r²SCAN+rVV10 predicts that the neutral silicon self-interstitial in Si3GeSn2 (space group Imm2) (cell size N_atoms = 30) has a density of states N(E) averaged over approximately EF ± 0.4 eV of 0.140 states/eV per atom.
LDA gives boron-site phosphorus in AlB2-type vanadium diboride (space group P6/mmm) (sublattice concentration 1/16) a density of states N(E) averaged over approximately EF ± 0.4 eV of 0.437 states/eV per atom.
optB86b-vdW predicts that WSiC2 (space group P63mc) has a density of states N(E) averaged over approximately EF ± 0.4 eV of 0.399 states/eV per atom.
PW91 predicts that Al substituting for Co (site 4 of 4) in Ti2TaCo9 (space group P4/mmm) (11.1% Al) has a density of states N(E) averaged over approximately EF ± 0.4 eV of 1.020 states/eV per atom.
GGA-PBEsol predicts that Ni substituting for Al in ThAl2 (space group Fd-3m) (1 in 16) has a density of states N(E) averaged over approximately EF ± 0.4 eV of 0.853 states/eV per atom.
GGA-PBE gives Al6MoW (space group P-1) a density of states N(E) averaged over approximately EF ± 0.4 eV of 0.501 states/eV per atom, a near-EF spin polarization of 8.21 % and a largest single-site spin moment (m_max) of 0.422 μ_B.
GGA-PBE predicts that Pd3Pt5 (space group I4/mmm) (remark: doubtful) has a density of states N(E) averaged over approximately EF ± 0.4 eV of 1.507 states/eV per atom.
r²SCAN+D3(BJ) gives neutral antisite titanium on the hafnium sublattice in TiHfSe2Te2 (space group P3m1) (cell size N_atoms = 24) (remark: doubtful) a density of states N(E) averaged over approximately EF ± 0.4 eV of 0.255 states/eV per atom.
rev-vdW-DF2 gives SbVSe4 (space group P-6m2) (+2% biaxial strain in the (0001) plane, indexed on the ordered cell) a density of states N(E) averaged over approximately EF ± 0.4 eV of 0.583 states/eV per atom, a near-EF spin polarization of -7.33 % and a largest single-site spin moment (m_max) of 0.989 μ_B.
vdW-DF-cx predicts that neutral antisite silicon on the nickel sublattice (site 1 of 2) in Ni2Si (dinickel silicide) (space group Pnma) (cell size N_atoms = 24) has a density of states N(E) averaged over approximately EF ± 0.4 eV of 0.409 states/eV per atom.
GGA-PBE predicts that neutral antisite nitrogen on the carbon sublattice in Ti3CN2 (space group C2/m) (cell size N_atoms = 30) has a density of states N(E) averaged over approximately EF ± 0.4 eV of 0.356 states/eV per atom.
WC predicts that Ge5Sn3 (space group Pm) has a density of states N(E) averaged over approximately EF ± 0.4 eV of 0.103 states/eV per atom.
GGA-PBEsol gives Cd substituting for Al (next to 3 Ag, 6 Al, 4 Co and 1 Ru) in Ru2Co3AgAl6 (space group P-3m1) (16.7% Cd) a density of states N(E) averaged over approximately EF ± 0.4 eV of 0.617 states/eV per atom, a near-EF spin polarization of -13.82 %, a total spin magnetic moment of the cell of 0.752 μ_B and a largest single-site spin moment (m_max) of 0.631 μ_B.
LDA gives the (0 1 0) orthorhombic nickel germanide surface (space group Pnma) (5.2-Å-thick slab) a density of states N(E) averaged over approximately EF ± 0.4 eV of 0.543 states/eV per atom.
GGA-PBE predicts that neutral antisite tantalum on the copper sublattice in AlCuTa2 (space group Pmmm) (cell size N_atoms = 32) has a density of states N(E) averaged over approximately EF ± 0.4 eV of 0.559 states/eV per atom.
GGA-PBE predicts that TiZrC2 (space group P4/mmm) has a density of states N(E) averaged over approximately EF ± 0.4 eV of 0.165 states/eV per atom.
GGA-PBEsol predicts that hafnium-site tantalum in C15 Zn2Hf (space group Fd-3m) (12.5% Ta-doped) has a density of states N(E) averaged over approximately EF ± 0.4 eV of 0.888 states/eV per atom.
GGA-PBEsol predicts that yttrium-site lanthanum (next to 4 Mg and 8 Y) in Y2Mg (space group R32) (sublattice concentration 1/16) has a density of states N(E) averaged over approximately EF ± 0.4 eV of 1.280 states/eV per atom.
GGA-PBEsol predicts that fcc palladium (remark: doubtful) has a density of states N(E) averaged over approximately EF ± 0.4 eV of 1.627 states/eV per atom.
r²SCAN gives ZrTiGe2Si2 (space group C2) a density of states N(E) averaged over approximately EF ± 0.4 eV of 0.313 states/eV per atom.
GGA-PBEsol predicts that TaSiC2 (space group P63mc) has a density of states N(E) averaged over approximately EF ± 0.4 eV of 0.338 states/eV per atom.
PBE+D3(BJ) gives tellurium-site bismuth (next to 3 Ta) in TaScSe2Te2 (space group P3m1) (25% Bi-doped) a density of states N(E) averaged over approximately EF ± 0.4 eV of 0.524 states/eV per atom.
GGA-PBEsol gives boron-site germanium (next to 4 N) in B4N3As (space group Pmm2) (25% Ge-doped) a density of states N(E) averaged over approximately EF ± 0.4 eV of 0.114 states/eV per atom.
GGA-PBE predicts that D019 Co3Nb has a density of states N(E) averaged over approximately EF ± 0.4 eV of 1.081 states/eV per atom.
revTPSS predicts that Ti3TaSi4 (space group Pmmm) has a density of states N(E) averaged over approximately EF ± 0.4 eV of 0.590 states/eV per atom.
GGA-PBEsol predicts that MoIrO5 (space group Amm2) (+1.2% biaxial strain in the (001) plane, indexed on the ordered cell) has a density of states N(E) averaged over approximately EF ± 0.4 eV of 0.326 states/eV per atom.
AM05 gives Ga2BaH2 (space group P-3m1) a density of states N(E) averaged over approximately EF ± 0.4 eV of 0.071 states/eV per atom.
r²SCAN gives phosphorus-site germanium in B3N2P (space group P3m1) (sublattice concentration 1/4) a density of states N(E) averaged over approximately EF ± 0.4 eV of 0.061 states/eV per atom.
LDA predicts that the neutral nitrogen vacancy in Cu2ScN2I (space group P-6m2) (cell size N_atoms = 24) has a density of states N(E) averaged over approximately EF ± 0.4 eV of 0.471 states/eV per atom.
r²SCAN gives Ti3HfSi4 (space group Pm) a density of states N(E) averaged over approximately EF ± 0.4 eV of 0.361 states/eV per atom.
WC gives a neutral Zn vacancy (next to 2 Cd, 2 Li, 6 Pt and 2 Zn) in LiPt3CdZn3 (space group P-4m2) (32-atom cell) a density of states N(E) averaged over approximately EF ± 0.4 eV of 0.332 states/eV per atom.
LDA gives yttrium-site scandium in YCI (space group C2/m) (12.5% Sc-doped) a density of states N(E) averaged over approximately EF ± 0.4 eV of 0.266 states/eV per atom.